Crystal	System	Method	Theoretical widest gap near the Fermi level [eV]	Theoretical gap between filled and empty levels [eV]
HfSn2S3Se3	Sn_S⁰ (next to 3 Sn) in a sheet, 27-site supercell	DFT-r2SCAN	0.440	0.440